At the LDA on r2SCAN+rVV10 geometries level, bulk brookite (Pbca) TiO2 (remark: not checked against measurements; these methods wrongly put other TiO2 phases below rutile) shows a relative energy E_rel (bulk P42/mnm rutile = 0) of -31.7 meV per cation.